Computed values

With r2SCAN, we obtain for neutral Zn on the Ag site (ZnAg) in AgZn4 (C2/m) (supercell of 30 atoms) a mean outward relaxation of the nearest neighbours around the defect of -0.032 Å and a largest displacement of a host atom of 0.056 Å.
Calculations on the (100) surface of MgAuZn2 (I-4m2) (6.1 Å film) with HSEsol+SOC (remark: doubtful: it includes the strain energy of another functional's geometry) yield a surface energy per unit area of 1.11 J m⁻².
With rev-vdW-DF2, we obtain for a (11-20)-oriented surface of GaRu2Sc4Zn (R-3m) (11.4 Å slab) a calculated energy gap of 0.00 eV.
Calculations on a neutral O interstitial (O(i)) in Al2Ca3Ga4 (C2/m) (27-atom supercell, referenced to the pure elements) with LDA (remark: doubtful: it includes the strain energy of another functional's geometry) yield an E_f of -4.73 eV.